{"formula": "hexagonal TaAu₅", "sg": "P-62m", "xc": "DFT-HSE06", "mean density of states in a window of roughly ±0.2 eV centred on E_F [states/eV per atom]": 0.291}